Simulation summary

1. In3Co8V12C6 (Fm-3m, cubic): DFT-PBE volume 11.2 Å³/atom